Calculated properties

PBE0-D3(BJ) on r²SCAN+rVV10 geometries run on Al3O3N (amorphous), reaction Al-N + HCl → Al-Cl + H-N of one molecule with one Al-N bond, at one 1.89 Å bond picked as typical, with the attacked Al bonded to 2 O and 2 N, and the leaving N to 4 Al at angles of 95°, 105° and 127° to the bond (remark: the same calculation in r2SCAN+rVV10 missed its lab check on reaction energies; a learned potential made the glass; other bonds change too; the search is unsure in glasses with a metal; the molecule falls apart with no barrier) finished: reaction energy (from the free gas and the empty glass, negative if favourable) = 1.60 eV
B3LYP-D4/C-PCM run on the aqueous oxidation of the Si-Si bond of Si(OH)3-Si(SiH3)3 (a cluster model of silicon) by HO2⁻, 3 further explicit waters, etchant at 1 mol/L, multistep oxidation (remark: this method missed its lab check) finished: Gibbs energy rise at 25 °C (between the two points that set ωB97M-V's barrier) = 55.0 kJ/mol
r²SCAN+rVV10 run on H2 on bare hex-La2O3(0001), coverage 0.83 per nm², intact finished: deformation energy of the surface = 0.00 eV, deformation energy of the adsorbate = 0.00 eV, interaction energy of the deformed adsorbate and surface = -0.11 eV, nonlocal dispersion term of the adsorption energy = -0.04 eV, zero-point energy change on adsorption = 0.07 eV, highest harmonic wavenumber of the adsorbate = 4324 cm-1
HSE06 run on ferroelectric orthorhombic hafnium(IV) oxide, complex of a Ta substitutional on Hf and a Zr substitutional on Hf, charge 0, spin 1/2, about C1 symmetry, nucleus: O with 1 Ta at 2.02 Å, 1 Zr at 2.14 Å and 1 Hf at 2.15 Å, 2.02 Å from the atom with the most spin (remark: the electron may be partly the host's own) finished: principal ¹⁷O hyperfine value (smallest in size) = -1.95 MHz, principal ¹⁷O hyperfine value (middle in size) = 5.79 MHz, principal ¹⁷O hyperfine value (largest in size) = 7.44 MHz, core-polarization part of the isotropic ¹⁷O hyperfine coupling = 0.39 MHz
rev-vdW-DF2 run on hexafluoroacetylacetone (enol) adsorbed on bare TiN(111), ending in Ti, coverage 1.08 per nm², intact (remark: may include a change of the slab's magnetic state; at best metastable, as a reacted form is lower in r2SCAN+rVV10) finished: shortest bond from adsorbate C to surface Ti = 2.09 Å
ωB97M-V//r²SCAN+rVV10 run on MnCl2(10-14) slab, reaction Mn* + Cl* + iPrOH(g) → Mn(OiPr)* + HCl(g) at a top Mn atom (originally bonded to 5 Cl), 1.58 nm² cell (remark: not checked against measurements) finished: reaction energy of the ligand's uptake = 0.44 eV
rev-vdW-DF2 run on Ni(CH3)Cl adsorbate on Ni2Al3(10-11), Al-terminated finished: net Bader charge on the adsorbate = -2.79 e, work function change on adsorption (one adsorbate per 1.21 nm²) = 0.31 eV, highest harmonic wavenumber of the adsorbate = 2997 cm-1
TASK on r²SCAN+rVV10 geometries run on RuAl(110)/FE-Hf0.5Zr0.5O2(001) (Pca2_1)/RuAl(110) junction at zero bias (short circuit), 8 cation planes thick, ordered alloy, CsCl-type RuAl strained to fit the film, abrupt single-domain model, polarization counted from cubic fluorite, with 1 O removed for each outermost cation at its top interface, polarized away from the top interface (remark: the same calculation in HSE06 missed its lab check) finished: electron barrier (interface that the polarization points away from) = 1.85 eV, electron barrier (interface that the polarization points toward) = 2.12 eV, hole barrier (interface that the polarization points away from) = 3.52 eV, hole barrier (interface that the polarization points toward) = 3.24 eV
PBE0-D3(BJ)//ωB97X-D3(BJ) run on gas-phase dissociation MgCl(NEtMe) → Mg(NEtMe) + Cl (remark: not checked against measurements) finished: bond dissociation energy at 0 K = 4.75 eV
LAK on r²SCAN geometries run on amorphous mixed oxide of indium, gallium and zinc in the atomic proportions 1:2:1, In atom (bonded to 5 O at 2.01 to 2.19 Å), defect-free, quenched sample 5 (remark: such values missed their lab check, which had only other elements; a learned potential made the glass) finished: quadrupole coupling C_Q of ¹¹⁵In = 243 MHz
rev-vdW-DF2 run on Al(CH3CH(CH2)CH3)3 adsorbed on Al-terminated θ-CuAl2(001) precovered with 7.1 Cl per nm², 1.83 nm² cell (remark: the surface itself rearranges; it may split as it lands) finished: longest Al-C bond length within the adsorbate = 2.02 Å, longest C-C bond length within the adsorbate = 1.54 Å
rev-vdW-DF2//r²SCAN+rVV10 run on a-ZrF4, reaction Zr* + 4 F* + 2 Si(CH3)3(OCH3)(g) → Zr vacancy + ZrF2(OCH3)2(g) + 2 SiF(CH3)3(g) at a top Zr atom (originally bonded to 6 F), 1.39 nm² cell (remark: r2SCAN+rVV10 missed its lab check on which materials etch; one site of one small amorphous model) finished: overall reaction energy per atom removed = 2.15 eV